Formula, System, Method, Remark, Lattice contribution to the thermal conductivity at 300 K with 1 × 10¹⁷ defects per cm³ [W/(m K)], Phonon heat conductivity for 1 × 10¹⁸ defects per cubic centimetre at 300 K [W/(m K)], κL at 300 K with 1 × 10¹⁹ defects/cm³ [W/(m K)], Lattice heat conductivity for 1 × 10²⁰ defects per cubic centimetre at 300 K [W/(m K)], 300 K lattice thermal conductivity at a defect density of 1E21 cm-3 [W/(m K)]
β-Si3N4, "P interstitial, charge state +2, 1 unpaired electron, free-carrier scattering neglected, directionally averaged", r2SCAN + T-matrix and Boltzmann transport, this method missed its lab check on dopants that give free carriers; the defect's scattering is probably a little low; leaves out scattering by the defect's spin or reorientation; this method makes the pure crystal's conductivity far too high, 205, 201, 178, 103, 38.1